Simulation summary

## gaseous HfCp(OH)3, name: (cyclopentadienyl)trihydroxohafnium
binary-encounter-Bethe (BEB) theory on G0W0 levels//ωB97X-D3(BJ) results
remark: not checked against measurements
total electron-impact ionization cross section at 70 eV: 22.5 Å²
total electron-impact ionization cross section at 100 eV: 22.2 Å²
total electron-impact ionization cross section at 200 eV: 18.1 Å²
total electron-impact ionization cross section at 500 eV: 10.8 Å²
total electron-impact ionization cross section at 1000 eV: 6.62 Å²

## gaseous Sb(SiH3)3, name: tris(silyl)antimony
binary-encounter-Bethe (BEB) theory on G0W0 levels//ωB97X-D3(BJ) results
remark: not checked against measurements
total electron-impact ionization cross section at 70 eV: 19.3 Å²
total electron-impact ionization cross section at 100 eV: 17.5 Å²
total electron-impact ionization cross section at 200 eV: 12.6 Å²
total electron-impact ionization cross section at 500 eV: 6.84 Å²
total electron-impact ionization cross section at 1000 eV: 4.01 Å²

## gaseous SeH(vinyl), name: hydrido(vinyl)selenium
binary-encounter-Bethe (BEB) theory on G0W0 levels//ωB97X-D3(BJ) results
remark: not checked against measurements
total electron-impact ionization cross section at 70 eV: 10.0 Å²
total electron-impact ionization cross section at 100 eV: 9.45 Å²
total electron-impact ionization cross section at 200 eV: 7.17 Å²
total electron-impact ionization cross section at 500 eV: 4.06 Å²
total electron-impact ionization cross section at 1000 eV: 2.43 Å²

## gaseous CFBrI, name: bromofluoroiodomethyl radical
binary-encounter-Bethe (BEB) theory on G0W0 levels//ωB97X-D3(BJ) results
remark: not checked against measurements
total electron-impact ionization cross section at 70 eV: 12.0 Å²
total electron-impact ionization cross section at 100 eV: 11.5 Å²
total electron-impact ionization cross section at 200 eV: 8.90 Å²
total electron-impact ionization cross section at 500 eV: 5.15 Å²
total electron-impact ionization cross section at 1000 eV: 3.11 Å²

## gaseous AsMe2(tBu), name: (tert-butyl)dimethylarsine
binary-encounter-Bethe (BEB) theory on Hartree-Fock orbitals with an ωB97M-V threshold results
remark: not checked against measurements
total electron-impact ionization cross section at 70 eV: 20.5 Å²
total electron-impact ionization cross section at 100 eV: 19.8 Å²
total electron-impact ionization cross section at 200 eV: 15.4 Å²
total electron-impact ionization cross section at 500 eV: 8.85 Å²
total electron-impact ionization cross section at 1000 eV: 5.33 Å²

## gaseous ReBr4, name: rhenium tetrabromide
binary-encounter-Bethe (BEB) theory on G0W0 levels//ωB97X-D3(BJ) results
remark: not checked against measurements
total electron-impact ionization cross section at 70 eV: 22.6 Å²
total electron-impact ionization cross section at 100 eV: 21.2 Å²
total electron-impact ionization cross section at 200 eV: 15.9 Å²
total electron-impact ionization cross section at 500 eV: 8.99 Å²
total electron-impact ionization cross section at 1000 eV: 5.36 Å²

## gaseous Sc(NH2)(OEt)2, name: amidodiethoxoscandium
binary-encounter-Bethe (BEB) theory on G0W0 levels//ωB97X-D3(BJ) results
remark: not checked against measurements
total electron-impact ionization cross section at 70 eV: 22.5 Å²
total electron-impact ionization cross section at 100 eV: 22.2 Å²
total electron-impact ionization cross section at 200 eV: 17.9 Å²
total electron-impact ionization cross section at 500 eV: 10.7 Å²
total electron-impact ionization cross section at 1000 eV: 6.51 Å²

## gaseous AlCl(NHtBu), name: (tert-butylamido)chloroaluminium
binary-encounter-Bethe (BEB) theory on G0W0 levels//ωB97X-D3(BJ) results
remark: not checked against measurements
total electron-impact ionization cross section at 70 eV: 20.8 Å²
total electron-impact ionization cross section at 100 eV: 19.9 Å²
total electron-impact ionization cross section at 200 eV: 15.4 Å²
total electron-impact ionization cross section at 500 eV: 8.86 Å²
total electron-impact ionization cross section at 1000 eV: 5.32 Å²

## gaseous InCl2(NC4H8), name: dichloro(pyrrolidino)indium
binary-encounter-Bethe (BEB) theory on G0W0 levels//ωB97X-D3(BJ) results
remark: not checked against measurements
total electron-impact ionization cross section at 70 eV: 23.8 Å²
total electron-impact ionization cross section at 100 eV: 23.2 Å²
total electron-impact ionization cross section at 200 eV: 18.5 Å²
total electron-impact ionization cross section at 500 eV: 10.9 Å²
total electron-impact ionization cross section at 1000 eV: 6.67 Å²

## gaseous ZrCl3(NEt2), name: trichloro(diethylamido)zirconium
binary-encounter-Bethe (BEB) theory on G0W0 levels//ωB97X-D3(BJ) results
remark: not checked against measurements
total electron-impact ionization cross section at 70 eV: 28.3 Å²
total electron-impact ionization cross section at 100 eV: 27.3 Å²
total electron-impact ionization cross section at 200 eV: 21.4 Å²
total electron-impact ionization cross section at 500 eV: 12.4 Å²
total electron-impact ionization cross section at 1000 eV: 7.46 Å²

## gaseous SnClI, name: chloroiodotin
binary-encounter-Bethe (BEB) theory on G0W0 levels//ωB97X-D3(BJ) results
remark: not checked against measurements
total electron-impact ionization cross section at 70 eV: 13.4 Å²
total electron-impact ionization cross section at 100 eV: 12.2 Å²
total electron-impact ionization cross section at 200 eV: 8.81 Å²
total electron-impact ionization cross section at 500 eV: 4.81 Å²
total electron-impact ionization cross section at 1000 eV: 2.82 Å²

## gaseous Ir(CO)3(NO), name: tricarbonyl(nitrosyl)iridium
binary-encounter-Bethe (BEB) theory on G0W0 levels//ωB97X-D3(BJ) results
remark: not checked against measurements
total electron-impact ionization cross section at 70 eV: 17.8 Å²
total electron-impact ionization cross section at 100 eV: 18.0 Å²
total electron-impact ionization cross section at 200 eV: 15.2 Å²
total electron-impact ionization cross section at 500 eV: 9.40 Å²
total electron-impact ionization cross section at 1000 eV: 5.82 Å²

## gaseous InMe2(dmae), name: (2-dimethylaminoethoxo)dimethylindium
binary-encounter-Bethe (BEB) theory on G0W0 levels//ωB97X-D3(BJ) results
remark: not checked against measurements
total electron-impact ionization cross section at 70 eV: 26.8 Å²
total electron-impact ionization cross section at 100 eV: 26.3 Å²
total electron-impact ionization cross section at 200 eV: 21.3 Å²
total electron-impact ionization cross section at 500 eV: 12.7 Å²
total electron-impact ionization cross section at 1000 eV: 7.77 Å²

## gaseous Mo(NtBu)Br, name: bromo(tert-butylimido)molybdenum
binary-encounter-Bethe (BEB) theory on G0W0 levels//ωB97X-D3(BJ) results
remark: not checked against measurements
total electron-impact ionization cross section at 70 eV: 23.8 Å²
total electron-impact ionization cross section at 100 eV: 22.8 Å²
total electron-impact ionization cross section at 200 eV: 17.8 Å²
total electron-impact ionization cross section at 500 eV: 10.3 Å²
total electron-impact ionization cross section at 1000 eV: 6.22 Å²

## gaseous Ti(SH)4, name: tetrakis(sulfanyl)titanium
binary-encounter-Bethe (BEB) theory on G0W0 levels//ωB97X-D3(BJ) results
remark: not checked against measurements
total electron-impact ionization cross section at 70 eV: 20.7 Å²
total electron-impact ionization cross section at 100 eV: 19.4 Å²
total electron-impact ionization cross section at 200 eV: 14.7 Å²
total electron-impact ionization cross section at 500 eV: 8.28 Å²
total electron-impact ionization cross section at 1000 eV: 4.94 Å²

## gaseous ScH(vinyl)2, name: hydridodivinylscandium
binary-encounter-Bethe (BEB) theory on G0W0 levels//ωB97X-D3(BJ) results
remark: not checked against measurements
total electron-impact ionization cross section at 70 eV: 15.2 Å²
total electron-impact ionization cross section at 100 eV: 14.5 Å²
total electron-impact ionization cross section at 200 eV: 11.3 Å²
total electron-impact ionization cross section at 500 eV: 6.57 Å²
total electron-impact ionization cross section at 1000 eV: 3.97 Å²

## gaseous InH2Ph, name: dihydrido(phenyl)indium
binary-encounter-Bethe (BEB) theory on G0W0 levels//ωB97X-D3(BJ) results
remark: not checked against measurements
total electron-impact ionization cross section at 70 eV: 19.4 Å²
total electron-impact ionization cross section at 100 eV: 18.8 Å²
total electron-impact ionization cross section at 200 eV: 14.9 Å²
total electron-impact ionization cross section at 500 eV: 8.85 Å²
total electron-impact ionization cross section at 1000 eV: 5.41 Å²

## gaseous SbMe, name: methylantimony
binary-encounter-Bethe (BEB) theory on G0W0 levels//ωB97X-D3(BJ) results
remark: not checked against measurements
total electron-impact ionization cross section at 70 eV: 8.50 Å²
total electron-impact ionization cross section at 100 eV: 7.77 Å²
total electron-impact ionization cross section at 200 eV: 5.66 Å²
total electron-impact ionization cross section at 500 eV: 3.11 Å²
total electron-impact ionization cross section at 1000 eV: 1.84 Å²